DFT results

We ran r2SCAN + SOC on Cu2ScInO4 (space group P-3m1) (remark: The undoped crystal's own electrons and holes change the coefficient by 10 μV/K or more up to 10¹⁹ per cm³ at 900 K, and the second set's often at heavier doping and lower temperature too. Those values hang on the gap, and on giving electrons and holes the same relaxation time. r2SCAN usually makes a gap too narrow. HSE06 gives these bands a gap of 2.10 eV) and found that its thermoelectric power of the undoped crystal at 600 K is -528 μV/K and its thermoelectric power of the undoped crystal at 900 K is -333 μV/K.